DFT results

1. Ru5V2Si in Pbam, #55: r2SCAN meta-GGA V 3d orbital occupancy per atom 3.7, band center ε_3d − EF of occupied V states -2.59 eV, Ru 4d orbital occupancy per atom 7.3, band center ε_4d − EF of occupied Ru states -3.00 eV, Si 3p orbital occupancy per atom 2.8, band center ε_3p − EF of occupied Si states -4.48 eV
2. ZnMgRbCl5 in C2/c, #15: r2SCAN+rVV10 Rb 4p orbital occupancy per atom 6.0, centroid of the occupied Rb 4p PDOS (E_VBM = 0) -8.08 eV, Zn 3d orbital occupancy per atom 10, centroid of the occupied Zn 3d PDOS (E_VBM = 0) -4.80 eV, Cl 3p orbital occupancy per atom 5.7, centroid of the occupied Cl 3p PDOS (E_VBM = 0) -1.23 eV
3. Au2Ru2La7 in Imm2, #44: r2SCAN meta-GGA Au 5d orbital occupancy per atom 9.5, band center ε_5d − EF of occupied Au states -5.03 eV
4. ordered Ba0.5Ca1.5Zn in P4mm, #99: r2SCAN meta-GGA Ba 5p orbital occupancy per atom 6.0, band center ε_5p − EF of occupied Ba states -14.20 eV, Zn 3d orbital occupancy per atom 10, band center ε_3d − EF of occupied Zn states -7.09 eV